First-principles data

r2SCAN on HSE06 geometries predicts that the Au_Ga defect in zincblende gallium arsenide (charge +1, spin 3/2, about C3v symmetry, nucleus: As with 3 Ga at 2.46 to 2.47 Å and 1 Au at 2.53 Å, 2.53 Å from the atom with the most spin) (remark: the ground state is unsure; the isotropic part lacks core polarization; in a test radical the isotropic part was over 25% off the all-electron value) has a ⁷⁵As isotropic hyperfine coupling constant a_iso of 44.5 MHz and a ⁷⁵As dipolar hyperfine coupling A_dip (A∥ = A_iso + 2A_dip) of 32.5 MHz.